Simulation summary

At the DFT (r2SCAN) level, BaSrMgWO6 (F-43m) (at 300 K) shows a 50% thermal conductivity accumulation frequency of 125 cm-1 and a 90% thermal conductivity accumulation frequency of 372 cm-1.

At the r2SCAN+rVV10 level, SiO₂(011̄1) [P3₂21] covered by Al₂O₃(011̄2) [R3̄c] shows a work of interfacial separation of 1.48 J/m2 and an interface dipole potential of -0.49 eV.

At the HSE06 + SOC level, Sr₂Ag₂ZrS₅ (C2/m, No. 12) shows an intrinsic thermopower at 600 K with a scattering rate proportional to the density of states of 16 uV/K.

At the r2SCAN with HSE06 band edges level, chromium on the magnesium site in ordered Mg₀.₂₅Zn₀.₇₅O (Pmn2₁, No. 31) (under the most favorable growth conditions for the defect) (remark: further charges may be stable) shows a defect formation energy at mid-gap of -0.01 eV.

At the r2SCAN+rVV10 level, Cs₆Br₅ (C2/m, No. 12) shows a shortest Cs–Br distance of 3.61 Å.

At the DFT (r2SCAN) level, K₃LiIr₂O₉ (P6₃/mmc, No. 194) (remark: With all its spins parallel, the crystal lies 34 meV per spin above this order in r2SCAN, which is far more than in the model. So its spins don't follow the model, and none of these values can be relied on) shows a Weiss temperature of -29 K.

According to r2SCAN + SOC, TaCoIrCu (F4̄3m, No. 216) has an iridium orbital moment m_orb for S ∥ c of 0.041 μ_B and an orbital contribution to the Ir magnetic moment with spins oriented along the a axis of 0.036 μ_B.

According to r2SCAN with HSE06 band edges, a film of Pd₂Si on Cd₂SeTe(001) (remark: this method failed a lab check: a barrier's change between two contacts on one III–V crystal; this method failed a lab check: a barrier's change between two nitrides or other such compounds on Si or Ge) has an n-type barrier height of -0.02 eV.

According to r2SCAN+rVV10, Rb₆I₅ (C2/m, No. 12) has an energy above the convex hull of 30 meV/atom, a cohesive energy per atom of 2.64 eV atom⁻¹, a D_calc of 3.28 g/cm3 and a ΔEf with SOC of -1.512 eV atom⁻¹.

According to DFT (r2SCAN), the 197Au Mössbauer resonance in Mg₂Au₂Zn (P4/mbm, No. 127) has a quadrupole splitting ΔEQ of Au of 0.70 mm/s, an EFG Vzz (Au) of 6.53 ×10²¹ V/m² and an EFG asymmetry (Au) of 0.32.

According to hybrid DFT (HSE06), gold in an interstitial position in Al₂₀La₂₀O₆₀ glass (mean value for the sites sampled) (remark: this method missed its lab check; a learned potential made the glass) has a vertical charge transition level above the VBM, charge 0 to -1 of 4.13 eV, an EC − Et, vertical transition 0 → -1 of 1.14 eV, a vertical charge transition level above the VBM, charge -1 to 0 of 1.32 eV and an EC − Et, vertical transition -1 → 0 of 3.95 eV.

At the DFT (r2SCAN) level, La8CoPd2 (C2/m) shows an EFG Vzz (Co) of -8.47 ×10²¹ V/m², an EFG asymmetry (Co) of 0.48, an unsigned quadrupole coupling constant (QCC) of Co of 86.0 MHz, a max. NQR freq. (Co) of 18.0 MHz, an EFG Vzz (Pd) of 9.60 ×10²¹ V/m² and an EFG asymmetry (Pd) of 0.33.

According to r2SCAN with HSE06 band edges, interstitial niobium in Sr₂NbN₃ (C2/c, No. 15) (under the most favorable growth conditions for the defect) has a defect formation energy at the valence band maximum (q = +5) of -4.95 eV, a defect formation energy at the valence band maximum (q = +4) of -3.37 eV, a defect formation energy at the valence band maximum (q = +3) of -2.28 eV, a defect formation energy at the valence band maximum (q = +2) of -0.68 eV, a defect formation energy at the valence band maximum (q = +1) of 1.32 eV and a defect formation energy at the valence band maximum (q = 0) of 3.70 eV.

At the DFT (r2SCAN) level, La₄IrPd (P2₁/m, No. 11) shows an EFG Vzz (Ir) of -29.2 ×10²¹ V/m², an EFG asymmetry (Ir) of 0.63, an unsigned quadrupole coupling constant (QCC) of Ir of 576 MHz and a max. NQR freq. (Ir) of 306 MHz.

At the r2SCAN + SOC level, Ti₃Fe₂Zn₃ (P6̄2m, No. 189) shows a titanium orbital moment m_orb for S ∥ c of -0.019 μ_B, an iron orbital moment m_orb for S ∥ c of 0.036 μ_B and an orbital contribution to the Ti magnetic moment with spins oriented along the a axis of -0.016 μ_B.

At the r2SCAN+rVV10 level, the 197Au Mössbauer resonance in SrYAuTe₃ (P2₁/m, No. 11) shows a quadrupole splitting ΔEQ of Au of 0.81 mm/s, an EFG Vzz (Au) of 7.23 ×10²¹ V/m² and an EFG asymmetry (Au) of 0.62.

According to r2SCAN + SOC, LaVSi₃ (P6₃/mmc, No. 194) has a magnetic anisotropy constant K of -0.029 MJ/m³ and an E_MAE of -0.016 meV per magnetic atom.

According to HSE06 + SOC, electrons in the conduction band of Nb₂FePtSn₂ (I4̄2d, No. 122) has a Seebeck coefficient at 600 K and a carrier concentration of 1e+18 cm⁻³ of -554 uV/K, a Seebeck coefficient at 600 K and a carrier concentration of 1e+19 cm⁻³ of -357 uV/K, a Seebeck coefficient at 600 K and a carrier concentration of 1e+20 cm⁻³ of -175 uV/K and a Seebeck coefficient at 600 K and a carrier concentration of 1e+21 cm⁻³ of -73 uV/K.

According to DFT (r2SCAN), NbCo₂Rh (P4/mmm, No. 123) has a magnetic Curie temperature of 337 K.

At the DFT (r2SCAN) level, YIr₆Ge₃Si (P6̄m2, No. 187) shows an EFG Vzz (Si) of 0.84 ×10²¹ V/m².

According to DFT (r2SCAN), Ta2O5 (Cm) has an electron polaron mass of 10 mₑ and a polaron mass for holes of 9.3 mₑ.

According to hybrid DFT (HSE06), FrNpF₆ (R3̄, No. 148) has a computed electronic band gap of 3.56 eV.

At the hybrid DFT (HSE06) level, TlFeVS3 (P21/m) shows a computed lowest direct bandgap of 1.32 eV and a computed Eg (with SOC) of 1.24 eV.

According to DFT (r2SCAN), Rb₃LiHg₂F₉ (P3̄m1, No. 164) has a magnetic Curie temperature of 95 K.